According to PBEsol on rescaled r²SCAN geometries, interstitial fluorine (F_i) diffusion in niobium mononitride (NbN) in P-6m2 (remark: not checked against measurements) has an activation energy for migration along [001] neglecting zero-point energy of 2.62 eV and a ZPE-corrected migration barrier in the [001] direction (ZPE from r2SCAN) of 2.59 eV.
At the PBEsol on rescaled r²SCAN geometries level, interstitial fluorine (F_i) diffusion in tantalum nitride (Ta4N5) in I4/m (on the way F takes a site of N and pushes that atom out) (remark: not checked against measurements; one hop wasn't confirmed by a DFT saddle, so a barrier may be higher) shows an activation energy for migration along [001] neglecting zero-point energy of 3.14 eV and a ZPE-corrected migration barrier in the [001] direction (ZPE from r2SCAN) of 3.13 eV.